DFT results

In3Al5N7P (P3m1) was studied in r2SCAN, where its cell volume per atom equals 13 Å3/atom.